Computed values

Bi2Se2Te, neutral Se antisite on the Te site (Se_Te) in a sheet, supercell of 35 atoms; revPBE+D3(BJ); E_vac − E_VBM 5.9 eV